Computed values

Calculations on the reaction N-H* + ZrCp(NMe2)3 → N-Zr(NMe2)3* + CpH (ZrCp(NMe2)3 = (cyclopentadienyl)tris(dimethylamido)zirconium) on amorphous Si$_3$N$_4$ with 4.3 NH$_2$ and 4.3 NH per 100 Å² of surface (1.16 nm² cell) with r²SCAN+rVV10 (remark: one patch of a glass that a learned potential made; the slab has a lower form) yield a H–C separation at the saddle point for the bond that forms of 1.36 Å, a Zr–N separation at the saddle point for the bond that forms of 2.50 Å, a d$_{TS}$(N–H) of the bond cleaved in the reaction of 1.42 Å and a lower bound on the imaginary frequency of the transition state of 1180 cm⁻¹. With r²SCAN+rVV10, we obtain for the reaction N-H* + Mo(MeCp)(CO)2(NO) → N-Mo(CO)2(NO)* + MeCpH (Mo(MeCp)(CO)2(NO) = dicarbonyl(methylcyclopentadienyl)(nitrosyl)molybdenum) on AlN(0001) with a mixed 3:1 NH$_2$:NH$_3$ termination, one group on every top Al atom (1.00 nm² cell) (remark: the polar slab has an unscreened field) a H–C separation at the saddle point for the bond that forms of 1.26 Å, a Mo–N separation at the saddle point for the bond that forms of 2.39 Å, a d$_{TS}$(N–H) of the bond cleaved in the reaction of 1.51 Å and a lower bound on the imaginary frequency of the transition state of 528 cm⁻¹. Calculations on the reaction Ru(EtCp)* + H2 → RuH* + EtCpH on O-Ru(EtCp)* on amorphous Ta$_2$O$_5$ (4.7 OH nm⁻²) formed from Ru(EtCp)2 and O-H* by EtCpH elimination (1.27 nm² cell) with r²SCAN+rVV10 (remark: one patch of a glass that a learned potential made; the saddle covers only part of the step; the slab has a lower form) yield a H–C separation at the saddle point for the bond that forms of 1.11 Å, a Ru–H separation at the saddle point for the bond that forms of 1.58 Å, an interatomic H–H distance at the TS for a bond that breaks of 2.66 Å and a lower bound on the imaginary frequency of the transition state of 103 cm⁻¹. Calculations on the reaction O-H* + Ru(tmm)(CO)3 → O-Ru(CO)3(tmm·H)* (Ru(tmm)(CO)3 = tricarbonyl(trimethylenemethane)ruthenium) on amorphous SiO$_2$ after drying, with exposed, strained Si and a free OH coverage of 1.4 per nm² (1.45 nm² cell) with r²SCAN+rVV10 (remark: one patch of a glass that a learned potential made; the saddle covers only part of the step; the saddle may be that of another motion; the slab has a lower form) yield a H–C separation at the saddle point for the bond that forms of 1.91 Å, a Ru–O separation at the saddle point for the bond that forms of 2.76 Å, a d$_{TS}$(O–H) of the bond cleaved in the reaction of 0.99 Å, a lower bound on the imaginary frequency of the transition state of 57 cm⁻¹ and a ΔE$_{ZPE}$ of the transition state with respect to the isolated reactants of -0.03 eV. Calculations on the reaction Ge-H* + InMe3 → Ge-InMe2* + CH4 (ligand exchange on a hydrogen-ended surface) on Ge(100)-(2×1), with one H on each dimer atom (1.28 nm² cell) with r²SCAN+rVV10 yield a TS distance between the H and C atoms that become bonded of 1.62 Å, a TS distance between the In and Ge atoms that become bonded of 3.01 Å, a TS bond length of the Ge–H bond that is cleaved of 1.83 Å, a TS bond length of the In–C bond that is cleaved of 2.38 Å and a lower bound on the imaginary frequency of the transition state of 1046 cm⁻¹. Calculations on the reaction O-H* + GaMe3 → O-GaMe2* + CH4 (first ligand exchange) on hydroxylated wurtzite ZnO(0001) with 5.6×10¹⁴ cm⁻² bridging OH groups (1.08 nm² cell) with r²SCAN+rVV10 (remark: the polar slab has an unscreened field) yield a TS distance between the H and C atoms that become bonded of 1.29 Å, a TS distance between the Ga and O atoms that become bonded of 1.88 Å, a TS bond length of the O–H bond that is cleaved of 1.39 Å, a TS bond length of the Ga–C bond that is cleaved of 2.31 Å and a lower bound on the imaginary frequency of the transition state of 868 cm⁻¹. Calculations on the reaction O-H* + Ru(EtCp)2 → O-Ru(EtCp)* + EtCpH (Ru(EtCp)2 = bis(ethylcyclopentadienyl)ruthenium) on non-crystalline TiO$_2$ with 4.1 surface OH groups per square nanometer (1.46 nm² cell) with r²SCAN+rVV10 (remark: one patch of a glass that a learned potential made) yield a H–C separation at the saddle point for the bond that forms of 1.11 Å, a Ru–O separation at the saddle point for the bond that forms of 2.92 Å, a d$_{TS}$(O–H) of the bond cleaved in the reaction of 1.98 Å, a Ru-C interatomic distance at the TS geometry (min. of 5 bonds broken in the reaction) of 2.20 Å, a longest of the 5 scissile Ru–C bond lengths in the TS geometry of 2.41 Å and a lower bound on the imaginary frequency of the transition state of 174 cm⁻¹. With r²SCAN+rVV10, we obtain for the reaction O-H* + AlEt3 → O-AlEt2* + C2H6 (first ligand exchange) on monoclinic HfO$_2$(-111) with hydroxyl coverages of 2.3 OH/nm² (terminal) and 2.3 OH/nm² (bridging) (1.31 nm² cell) (remark: other bonds change too) a TS distance between the H and C atoms that become bonded of 1.46 Å, a TS distance between the Al and O atoms that become bonded of 1.79 Å, a TS bond length of the O–H bond that is cleaved of 1.19 Å, a TS bond length of the Al–C bond that is cleaved of 2.13 Å and a lower bound on the imaginary frequency of the transition state of 853 cm⁻¹. With r²SCAN+rVV10, we obtain for the reaction H2(g) + CH3* → H* + CH4(g) (exchange with a surface group; the molecule's H atom bonds to the surface group's C atom, and the rest of the molecule stays on the surface) at a surface In atom on InP (001) (2x4 mixed-dimer reconstruction, otherwise clean) (a neighbouring P bears H, 2.77 nm² cell) a TS distance between the H and C atoms that become bonded of 1.50 Å, a R(H-H) in the transition-state geometry, bond broken of 1.06 Å, a TS bond length of the In–C bond that is cleaved of 2.44 Å and a lower bound on the imaginary frequency of the transition state of 1548 cm⁻¹. With r²SCAN+rVV10, we obtain for the reaction C4H9* + H2 → C4H10 + H* at a full inhibitor layer of butanethiol (bound by BuSH → C4H9* + S* + ½ H2; 2.7 per nm²) on W (110), bare (1.48 nm² cell) a H–C separation at the saddle point for the bond that forms of 1.48 Å, an interatomic H–H distance at the TS for a bond that breaks of 2.38 Å, a C-W interatomic distance at the TS geometry (min. of 4 bonds broken in the reaction) of 2.42 Å, a longest of the 4 scissile C–W bond lengths in the TS geometry of 3.68 Å, a lower bound on the imaginary frequency of the transition state of 1093 cm⁻¹ and a ΔE$_{ZPE}$ of the transition state with respect to the isolated reactants of 0.11 eV. With r²SCAN+rVV10, we obtain for the reaction O-AlMe(OiPr)* + H2O → O-Al(OH)(OiPr)* + CH4 (co-reactant's ligand exchange; following O-H* + AlMe2(OiPr) → O-AlMe(OiPr)* + CH4; the grafted Al is bonded to two O of the surface) on non-crystalline InGaZnO$_4$ with 6.9 surface OH per nm² (1.16 nm² cell) (remark: one patch of a glass that a learned potential made) a TS distance between the H and C atoms that become bonded of 1.53 Å, a TS distance between the Al and O atoms that become bonded of 1.90 Å, a TS bond length of the O–H bond that is cleaved of 1.13 Å, a TS bond length of the Al–C bond that is cleaved of 2.19 Å and a lower bound on the imaginary frequency of the transition state of 906 cm⁻¹. With r²SCAN+rVV10, we obtain for the reaction O-H* + HfCpCl3 → O-HfCl3* + CpH (HfCpCl3 = trichloro(cyclopentadienyl)hafnium) on amorphous MoO$_3$ slab with a surface OH density of 4.1 per nm², modeling the native oxide on molybdenum (1.46 nm² cell) (remark: one patch of a glass that a learned potential made) a H–C separation at the saddle point for the bond that forms of 1.34 Å, a Hf–O separation at the saddle point for the bond that forms of 2.22 Å, a d$_{TS}$(O–H) of the bond cleaved in the reaction of 1.31 Å and a lower bound on the imaginary frequency of the transition state of 1065 cm⁻¹.